| crystal | space group | case | functional | remark | result |
|---|---|---|---|---|---|
| Pd-Cu-Al compound Pd₄CuAl₃ | P4/mmm | (110) facet, 4.3 Å thick film | DFT (PBEsol) | - | work function Φ 4.75 eV |
| CsRbCd₂Sb₂ (cesium rubidium cadmium antimonide) | P3̄m1 | tin substitutional on antimony, 1 out of 8 | DFT (PBEsol) | doubtful: the moment doesn't fit the electron count, so bands are partly filled on this k-mesh | total magnetization of the cell 0.554 Bohr magnetons; maximum local spin moment 0.129 Bohr magnetons |
| Cs₂ReFBr₅ | I4mm | neutral cesium vacancy, supercell of 36 atoms | r²SCAN+D3(BJ)-ATM | not the ground state | total magnetization of the cell 11 Bohr magnetons; maximum local spin moment 1.483 Bohr magnetons |
| Hf₂InC (hafnium indium carbide) | R3m | - | SevenNet-0 (machine-learned potential) | - | formation enthalpy -0.73 eV atom⁻¹ |
| Sr₂Cu₆As₅ (strontium copper arsenide) | I4/mmm | (101) facet, 8.2 Å thick film | rev-vdW-DF2 | doubtful: the cells may differ in a second way, such as a distortion that only some of them made, so their differences needn't come from the stated change | work function Φ 4.60 eV |
| Mg4YCu2 | R-3m | - | SevenNet-0 (machine-learned potential) | doubtful: it relaxed to a cell whose proportions differ from the given one's by over 8% | Hill shear modulus 16.62 GPa; Hill-averaged Young's modulus 45.38 GPa; C11 84.10 GPa; C12 47.07 GPa; C13 41.04 GPa; C33 80.10 GPa |
| Fe-Pt compound Fe₂Pt | - | thin (001)-oriented layer, thickness t ≈ 11 Å | DFT (PBEsol) | - | net spin moment 1.97 μB per atom |
| Sr-Au-Bi compound SrAuBi | P6₃mc | neutral bismuth vacancy, 24-atom supercell, referenced to the pure elements | DFT (r2SCAN) | doubtful | defect formation energy 2.11 eV |